Calculated properties

Within PBEsol ΔSCF on r2SCAN+rVV10 geometries, a surface Hf atom (bonded to 7 O; 1.8 Å below the adsorbate-free surface's top heavy atom) beside reacted HBr (split into Br (on Hf) and H (on O)) on hydroxyl-covered monoclinic HfO$_{2}$($\bar{1}$11) with OH densities of 2.3 nm⁻² (terminal) and 2.3 nm⁻² (bridging) (areal coverage of 0.76 per square nanometer) (remark: its lab check passed, but had no case like this; its calibration, in a metal, may not carry over; other products may be lower; less sure for a transition metal in a compound) is found to have a core-level Hf 4f7/2 binding energy (from the vacuum level of the adsorbate-free surface, calibrated to one measured line) of 21.11 eV.